Calculated properties

Formula & Space group & System & Theory & Result & experiment \\
\hline
Sb$_8$Te$_3$ & R$\bar{3}$m & (0001) slab & r2SCAN+D4 & surface energy per unit area 0.1 J/m² & - \\
chalcopyrite CuAlS2 & I-42d & - & HSE06 & calculated bandgap energy 3.2 eV & band gap = 3.49 eV (chalcopyrite, direct) \\
PtReN2 & P63/mmc & (11-22) surface & PBEsol & surface energy per unit area 2.8 J/m² & - \\
LiH$_2$PO$_4$ & C2 & - & HSE06 & calculated smallest valence-to-conduction band separation at the same k-point 8.44 eV & - \\
BaSc$_4$Os$_2$SnGe & P4/nmm & - & r²SCAN & magnetic moment 0.0 Bohr magnetons per atom & - \\
NiPt & I4$_1$/amd & - & r²SCAN & G 77 GPa; Young's modulus of elasticity 209 GPa & - \\
Zn$_{6}$Ba$_{5}$Li$_{5}$K$_{6}$RbGeF$_{36}$ & Cm & neutral Zn vacancy (V$_{Zn}$), in the zinc-rich limit & r²SCAN & energy of formation 0.3 eV & - \\
Mg$_3$CdTeSe$_3$ & Cm & - & r2SCAN+rVV10 & atomic volume 28 Å3/atom & - \\
Bi$_3$Ni$_3$O$_{11}$ & Pn$\bar{3}$ & - & r²SCAN & calculated smallest valence-to-conduction band separation at the same k-point 0.24 eV & - \\
Os$_2$B & P6$_3$/mmc & - & r²SCAN & density 18.68 g/cm3; crystal binding energy relative to isolated atoms 7.54 eV atom⁻¹; density of states at the Fermi energy 0.397 per eV per atom & - \\
Ni$_8$Pt$_8$B & I4/mmm & - & r²SCAN & formation energy from the elements -0.1 eV atom⁻¹ & - \\
Ti$_4$Os$_5$Ge & R$\bar{3}$m & (10$\bar{1}$7) slab & r²SCAN & workfunction 4.3 eV & - \\
Mn2NbGa & Cmcm & - & r²SCAN & formation energy from the elements -0.2 eV atom⁻¹ & - \\
Ru$_8$Te$_{13}$S$_3$ & R3 & - & r2SCAN+rVV10 & magnetic moment 0.0 Bohr magnetons per atom & - \\
thortveitite-type Y$_2$Si$_2$O$_7$ & - & copper interstitial & r2SCAN, against HSE06's band edges & donor ionization energy 1.58 eV; acceptor ionization energy 5.02 eV; distance of the deepest charge transition level from the closer band edge 1.70 eV & - \\
ZrHg$_2$ & P4/mmm & (101) slab & r²SCAN & workfunction 3.6 eV & - \\